Simulation summary

According to r²SCAN with HSE06's shift, a-Sn$_{0.38}$In$_{0.3}$Zn$_{0.25}$W$_{0.07}$O$_{1.67}$ (remark: a learned potential made the glass) has a calculated Tauc gap of 2.57 eV and a refractive index at a wavelength of 633 nm of 2.079.
According to r²SCAN with HSE06's shift, a-Al$_{0.6}$Sr$_{0.16}$Ti$_{0.16}$Hf$_{0.08}$O$_{1.54}$ (remark: a learned potential made the glass) has a calculated Tauc gap of 4.63 eV and a refractive index at a wavelength of 633 nm of 1.815.
At the r²SCAN with HSE06's shift level, a-Al$_{0.39}$Si$_{0.35}$Ba$_{0.26}$O$_{1.55}$ (remark: a learned potential made the glass) shows a calculated Tauc gap of 6.07 eV and a refractive index at a wavelength of 633 nm of 1.615.
According to r²SCAN with HSE06's shift, a-Hf$_{0.72}$Al$_{0.28}$O$_{1.86}$ (remark: a learned potential made the glass) has a calculated Tauc gap of 5.61 eV and a refractive index at a wavelength of 633 nm of 2.010.
According to r²SCAN with HSE06's shift, amorphous lanthanum zirconium silicon oxynitride (La$_{0.54}$Zr$_{0.39}$Si$_{0.07}$O$_{0.777}$N$_{0.636}$) (remark: a learned potential made the glass) has a calculated Tauc gap of 3.11 eV and a refractive index at a wavelength of 633 nm of 2.383.
According to r²SCAN with HSE06's shift, amorphous Al51Si28Zr14Hf7 oxynitride with 35% N (remark: a learned potential made the glass) has a calculated Tauc gap of 4.26 eV and a refractive index at a wavelength of 633 nm of 1.941.
At the r²SCAN with HSE06's shift level, a-Sb$_{0.49}$S$_{0.32}$Ge$_{0.19}$ (remark: a learned potential made the glass; this method failed a lab check: Tauc gap, between like materials) shows a calculated Tauc gap of 0.370 eV.
According to r²SCAN with HSE06's shift, amorphous tin zinc indium oxide (Zn/(Sn+Zn+In) = 0.23, In/(Sn+Zn+In) = 0.21) (remark: a learned potential made the glass) has a calculated Tauc gap of 2.17 eV and a refractive index at a wavelength of 633 nm of 2.095.
At the r²SCAN with HSE06's shift level, a-Zr$_{0.61}$Sc$_{0.29}$Y$_{0.1}$O$_{1.8}$ (remark: a learned potential made the glass) shows a calculated Tauc gap of 5.18 eV and a refractive index at a wavelength of 633 nm of 2.144.
According to r²SCAN with HSE06's shift, a-ZrSiO$_{x}$ (Zr:Si = 62:38) (remark: a learned potential made the glass) has a calculated Tauc gap of 5.33 eV and a refractive index at a wavelength of 633 nm of 1.933.
At the r²SCAN with HSE06's shift level, a-Ta$_{0.6}$Hf$_{0.22}$Ti$_{0.18}$O$_{2.3}$ (remark: a learned potential made the glass) shows a calculated Tauc gap of 4.47 eV and a refractive index at a wavelength of 633 nm of 2.129.
According to r²SCAN with HSE06's shift, a-Ta$_{0.35}$Ti$_{0.35}$Al$_{0.3}$O$_{2.02}$ (remark: a learned potential made the glass) has a calculated Tauc gap of 4.33 eV and a refractive index at a wavelength of 633 nm of 2.068.
According to r²SCAN with HSE06's shift, a-Nb$_{0.71}$Ti$_{0.19}$Ta$_{0.1}$O$_{2.4}$ (remark: a learned potential made the glass) has a calculated Tauc gap of 4.18 eV and a refractive index at a wavelength of 633 nm of 2.215.
According to r²SCAN with HSE06's shift, a-Se$_{0.39}$Si$_{0.37}$Te$_{0.13}$Ge$_{0.11}$ (remark: a learned potential made the glass; this method failed a lab check: Tauc gap, between like materials) has a calculated Tauc gap of 1.48 eV.
According to r²SCAN with HSE06's shift, a-Nb$_{0.39}$La$_{0.37}$Ti$_{0.24}$O$_{2.01}$ (remark: a learned potential made the glass) has a calculated Tauc gap of 4.34 eV and a refractive index at a wavelength of 633 nm of 2.157.
At the r²SCAN with HSE06's shift level, a-Al$_{0.79}$Nb$_{0.13}$Ta$_{0.08}$O$_{x}$ (remark: a learned potential made the glass) shows a calculated Tauc gap of 4.80 eV and a refractive index at a wavelength of 633 nm of 1.798.
At the r²SCAN with HSE06's shift level, amorphous Si71Y29 oxynitride with 61% N (remark: a learned potential made the glass) shows a calculated Tauc gap of 4.44 eV and a refractive index at a wavelength of 633 nm of 1.999.
According to r²SCAN with HSE06's shift, a-Te$_{0.68}$Si$_{0.2}$In$_{0.12}$ (remark: a learned potential made the glass; this method failed a lab check: Tauc gap, between like materials) has a calculated Tauc gap of 0.996 eV.
At the r²SCAN with HSE06's shift level, a-Ta$_{0.64}$Lu$_{0.36}$O$_{2.14}$ (remark: a learned potential made the glass) shows a calculated Tauc gap of 4.85 eV and a refractive index at a wavelength of 633 nm of 2.029.
According to r²SCAN with HSE06's shift, a-Hf$_{0.44}$Si$_{0.35}$Al$_{0.21}$O$_{1.9}$ (remark: a learned potential made the glass) has a calculated Tauc gap of 5.99 eV and a refractive index at a wavelength of 633 nm of 1.788.
At the r²SCAN with HSE06's shift level, amorphous Hf69Zn31 oxide (remark: a learned potential made the glass) shows a calculated Tauc gap of 4.98 eV and a refractive index at a wavelength of 633 nm of 2.063.
According to r²SCAN with HSE06's shift, amorphous Hf48La47Zr5 oxide (remark: a learned potential made the glass) has a calculated Tauc gap of 5.34 eV and a refractive index at a wavelength of 633 nm of 2.064.
According to r²SCAN with HSE06's shift, a-Si$_{0.66}$Al$_{0.28}$Ca$_{0.06}$O$_{1.8}$ (remark: a learned potential made the glass) has a calculated Tauc gap of 6.83 eV and a refractive index at a wavelength of 633 nm of 1.499.
According to r²SCAN with HSE06's shift, a-Zr$_{0.86}$Al$_{0.14}$O$_{x}$ (remark: a learned potential made the glass) has a calculated Tauc gap of 5.15 eV and a refractive index at a wavelength of 633 nm of 2.138.